First-principles data

clean amorphous InGaZnO4 surface, band of the Al-O stretch of O bonded to Al, Ga and Zn (mixed with the Ga-O stretch of O bonded to Al, Ga and Zn; skeletal bend at Zn bonded to five O; one mode per cell) at the reacting site before the step AlMe2* → AlMe* + Me* (earlier: AlMe3 monomer dissociates at its bond to Me), 1.2 nm² cell; GGA-PBEsol (remark: not checked against measurements; one small patch, and a learned potential made the glass; rough, from few k-points); infrared intensity (per cell, summed over both in-plane directions) 410 km/mol
(0001) face of bare ruthenium, ordered monolayer of the carboxylic acid C12H22O2 (R-COOH → RCOO* + ½ H2, R = undec-10-enyl), 4.54 molecules per nm², 2 per cell; r2SCAN+rVV10 on rev-vdW-DF2 geometries (remark: this kind of calculation missed its lab check; such changes were mostly too negative); change in work function on coating -1.44 eV
Si etch reaction in which OH⁻(aq) accompanied by N(CH3)4⁺(aq) cleaves the Si-Si bond of the model cluster SiF3-SiH3, 3 further explicit waters, etchant at 1 mol/L, its parts already together, associative path; r2SCAN-D4/SMD//B3LYP-D4 (remark: this method missed its lab check; no saddle was found, so a constrained structure stands in for it); Gibbs energy of the first transition state relative to the separated reactants (Si-O forms and H transfer, 25 °C) 32.8 kJ/mol
clean (110)-oriented GaAs surface, F atom (bonded to Ga of the surface) of reacted ClF3 (split into Cl (on As), F (on As) and 2 × F (on Ga)), coverage 0.74 per nm²; r2SCAN+rVV10 (remark: other products may be lower); bond length F-Ga (to the surface) 1.79 Å; height above the adsorbate-free surface's top heavy atom 0.8 Å